Simulation summary

Compound & Symmetry & Functional & Remark & Result \\
\hline
PtRu$_{2}$Ni & Pmma, No. 51 & r2SCAN meta-GGA & - & formation energy 0.02 eV/atom \\
Ga$_{3}$AgY$_{3}$Ge$_{2}$ & P$\bar{6}$2m, No. 189 & r2SCAN meta-GGA & - & computed band gap 0.00 eV \\
PaSrLi$_{2}$F$_{8}$ & I$\bar{4}$, No. 82 & r2SCAN meta-GGA & - & magnetisation 0.073 T \\
pyrite-type OsO$_{2}$ & - & r2SCAN meta-GGA & metallic, and in good metals electrons carry most of the heat & electronic thermal conductivity by Wiedemann Franz at 300 K 34 W/(m K); bulk over shear modulus 2.00; longitudinal sound speed 6.69 km/s; transverse sound speed 3.66 km/s; mean sound speed 4.08 km/s; Debye temperature 570 K; minimum lattice thermal conductivity 1.7 W/(m K) \\